DFT results

According to r²SCAN+rVV10, scandium trialuminide (111) (Pm-3m)/magnesium titanate (0001) (R-3) (remark: this method failed a lab check: work of separation) has a W_sep of 1.17 J/m^2. According to r²SCAN+rVV10, boron arsenide (110) (F-43m)/BST50(100) (I4mm) [perovskite (110)] has a W_sep of 1.52 J/m^2, a shortest film–substrate distance of 1.42 Å and an interface dipole Δ of 1.23 eV.